Simulation summary

When ZrSc2Al9 [P-3m1] is calculated with DFT (r2SCAN) (remark: doubtful), the ΔE<sub>mix</sub> vs. Pm-3m ScAl<sub>3</sub> and Pm-3m ZrAl<sub>3</sub> is -3.176 meV per atom.